PBE gives Ce on the In site (Ce$_\text{In}$) (site 3 of 3) in GaIn$_3$O$_6$ (R3) (doped with 8.33% cerium) (remark: doubtful) a total magnetic moment per cell of 0.001 μB and a maximum atom-resolved spin moment of 0.001 μB.

PBEsol gives the (010) surface of LiMg2Sn (Cm) (5.0 Å film) a N(E) within ~0.2 eV of E$_F$ of 0.488 states/eV per atom.

When Al2O3 (phase not stated) is measured, the mean surface energy is 0.905 J/m² (polycrystal). PBEsol gives the (100) face of theta-Al$_2$O$_3$ (film thickness 22.9 Å) a surface energy of 0.76 J m⁻².

PBEsol predicts that CsCl-type InRh (Pm$\bar{3}$m) has a ΔH$_f$ of -0.43 eV/atom.